α-cristobalite SiO2(101) with 4.9 single silanols per nm², band of the bend of CH bonded to two C and Ru (mixed with the C-C stretch of CH bonded to two C and Ru; the highest in wavenumber of 3 such; 2 modes per cell) at the reacting site before the step O-Ru(EtCp)* + N2H4 → O-Ru(NHNH2)* + EtCpH (earlier: Ru(EtCp)(dmpd) binds at O-H and loses dmpd as Hdmpd; dmpd = 2,4-dimethylpentadienyl), 1.6 nm² cell; r2SCAN+rVV10; share of the assigned vibration in the band: 46 %